Calculated properties

Formula & Symmetry & Method & Result & measured \\
\hline
monoclinic manganese(II) phosphate & P21/c & DFT-HSE06 & theoretical minimum direct band gap 4.89 eV; theoretical density 3.66 g/cm³; energy relative to competing phases -29 meV atom⁻¹ & Mn3(PO4)2 (phase not stated): density 3.798 g/cm³ (X-ray cell) \\
Gd8Y4Al17Si3O45N3 & P1 & DFT-HSE06 & theoretical energy band gap 4.12 eV & - \\